Computed values

Q: What does DFT (r2SCAN) give for a (001)-oriented In₄Nd₃Li₂ surface (C2/m, monoclinic)?
A: The work function is 3.71 eV.

Q: What does DFT (r2SCAN) give for a (112̄0)-oriented Al₃NiHf₂ surface (R3̄m, rhombohedral)?
A: The work function is 4.24 eV.

Q: What does DFT (r2SCAN) give for a (110)-oriented D03 Mn₃Si surface?
A: The work function is 4.74 eV.

Task: estimate the r2SCAN+rVV10 result for a (001)-oriented PbErH surface (P4/nmm, tetragonal).
Answer: work function 4.86 eV